Simulation summary

Sc4Ga3N7 (Immm, orthorhombic); PET-OMat-S+D3(BJ) (machine-learned potential); shear modulus (Hill average): 110.3 GPa; Young's modulus (Hill average): 281.1 GPa; Poisson's ratio (Hill average): 0.274; longitudinal speed of sound in a polycrystal: 8.047 km/s; transverse speed of sound in a polycrystal: 4.493 km/s; elastic Debye temperature: 678.6 K
Al3Ga5C2O8 (P1, triclinic); SevenNet-0+D3(BJ) (machine-learned potential); shear modulus (Hill average): 44.93 GPa; Young's modulus (Hill average): 119.3 GPa; highest zone-centre vibration of the computed cell: 827.7 cm⁻¹; energy of mixing from Al4CO4 and Ga4CO4 in the Cmc21 structure: -7.439 meV/atom; Poisson's ratio (Hill average): 0.328; longitudinal speed of sound in a polycrystal: 6.603 km/s
RbAgZrF6 (P312); DFT-PBEsol; shear modulus (Hill average): 6.61 GPa; Young's modulus (Hill average): 17.93 GPa; elastic constant C11: 38.32 GPa; elastic constant C12: 27.77 GPa; elastic constant C13: 14.94 GPa
Zr3NbSi4 (Pm, monoclinic); MACE-MPA-0 (machine-learned potential); shear modulus (Hill average): 102.8 GPa; Young's modulus (Hill average): 253.8 GPa; Poisson's ratio (Hill average): 0.234; longitudinal speed of sound in a polycrystal: 7.126 km/s; transverse speed of sound in a polycrystal: 4.200 km/s; elastic Debye temperature: 538.4 K
Ge7STe6 (R-3m, rhombohedral); MACE-MPA-0 (machine-learned potential); shear modulus (Hill average): 31.41 GPa; Young's modulus (Hill average): 78.12 GPa; elastic constant C11: 90.45 GPa; elastic constant C12: 25.29 GPa; elastic constant C13: 38.45 GPa; elastic constant C33: 72.10 GPa
InGa2AlP3Sb (Cm); PET-OMAD-S (machine-learned potential); shear modulus (Hill average): 33.91 GPa; Young's modulus (Hill average): 87.02 GPa; highest zone-centre vibration of the computed cell: 387.2 cm⁻¹; energy of mixing from In3AlP3Sb and Ga3AlP3Sb in the R3m structure: 11.34 meV/atom; Poisson's ratio (Hill average): 0.283; Vickers hardness (empirical estimate): 5.121 GPa
HgGePAs (I2_12_12_1, orthorhombic); DFT-PBEsol; shear modulus (Hill average): 32.90 GPa; Young's modulus (Hill average): 84.91 GPa; Poisson's ratio (Hill average): 0.290; longitudinal speed of sound in a polycrystal: 4.082 km/s; transverse speed of sound in a polycrystal: 2.219 km/s; elastic Debye temperature: 257.1 K
Ta2FeCoPd4 (Cmmm, orthorhombic); EAM (force field) (remark: doubtful: it relaxed to a cell whose proportions differ from the given one's by over 8%); shear modulus (Hill average): 46.21 GPa; Young's modulus (Hill average): 129.7 GPa; Poisson's ratio (Hill average): 0.403; longitudinal speed of sound in a polycrystal: 4.726 km/s; transverse speed of sound in a polycrystal: 1.901 km/s; elastic Debye temperature: 262.0 K
Os2Se5 (C2/m, monoclinic); MACE-MPA-0 (machine-learned potential); shear modulus (Hill average): 15.42 GPa; Young's modulus (Hill average): 41.22 GPa; Poisson's ratio (Hill average): 0.336; longitudinal speed of sound in a polycrystal: 2.933 km/s; transverse speed of sound in a polycrystal: 1.457 km/s; elastic Debye temperature: 165.8 K
Mg2Hg4Se3S3 (P1, triclinic); PET-OMAD-S (machine-learned potential); shear modulus (Hill average): 14.02 GPa; Young's modulus (Hill average): 38.63 GPa; Poisson's ratio (Hill average): 0.378; longitudinal speed of sound in a polycrystal: 3.360 km/s; transverse speed of sound in a polycrystal: 1.491 km/s; elastic Debye temperature: 169.1 K
SrNiCuGa (R3m, rhombohedral); PET-OMat-S (machine-learned potential); shear modulus (Hill average): 26.14 GPa; Young's modulus (Hill average): 68.36 GPa; elastic constant C11: 137.8 GPa; elastic constant C12: 63.30 GPa; elastic constant C13: 17.72 GPa; elastic constant C33: 88.40 GPa
Pb3CdSe2Te2 (R-3m); GFN1-xTB (tight binding); shear modulus (Hill average): 22.93 GPa; Young's modulus (Hill average): 62.14 GPa; elastic constant C11: 97.14 GPa; elastic constant C12: 51.97 GPa; elastic constant C13: 62.24 GPa; elastic constant C33: 96.45 GPa
Na2MgTiTe4 (P2/m, monoclinic); PET-OMAD-S (machine-learned potential); shear modulus (Hill average): 16.46 GPa; Young's modulus (Hill average): 42.30 GPa; Poisson's ratio (Hill average): 0.285; longitudinal speed of sound in a polycrystal: 3.369 km/s; transverse speed of sound in a polycrystal: 1.847 km/s; elastic Debye temperature: 204.2 K
CuAuCdSiTe4 (I-4, tetragonal); N12; shear modulus (Hill average): 20.33 GPa; Young's modulus (Hill average): 53.83 GPa; highest zone-centre vibration of the computed cell: 346.8 cm⁻¹; energy of mixing from Cu2CdSiTe4 and Au2CdSiTe4 in the I-42m structure: 0.232 meV/atom; Poisson's ratio (Hill average): 0.324; longitudinal speed of sound in a polycrystal: 3.455 km/s
Cd4Hg2SSe5 (P3m1, trigonal); PET-OMat-S (machine-learned potential); shear modulus (Hill average): 15.18 GPa; Young's modulus (Hill average): 40.93 GPa; elastic constant C11: 66.38 GPa; elastic constant C12: 37.50 GPa; elastic constant C13: 30.94 GPa; elastic constant C33: 72.76 GPa
scandium vanadate (Cmcm, orthorhombic); DFT (r2SCAN); shear modulus (Hill average): 51.46 GPa; Young's modulus (Hill average): 130.2 GPa; Poisson's ratio (Hill average): 0.265; longitudinal speed of sound in a polycrystal: 6.899 km/s; transverse speed of sound in a polycrystal: 3.902 km/s